Fe-Pt-Ni compound Fe₃Pt₂Ni (P4/mmm), (110) slab, 3.7 Å slab by HSE06 (remark: doubtful) -> electron work function 4.63 eV
HgZn₂S₃ (mercury zinc sulfide) (Imm2), (100) slab, 3.9 Å slab by N12-SX -> IP 6.40 eV
Ru-Sn compound RuSn₂ (I4/mcm), Fe-for-Ru substitution, doped with 25% iron by LDA -> density of electronic states g(E) within roughly 0.4 eV on either side of the Fermi level 0.705 states/eV per atom, spin polarisation of the electronic states near the Fermi level -22.04 %, total spin magnetic moment of the cell 2.195 μ_B, largest atomic spin magnetic moment 2.018 μ_B
KAuC₂ (potassium gold carbide) (P4/mmm), (110) slab, 6.0 Å slab by optB88-vdW -> IP 5.25 eV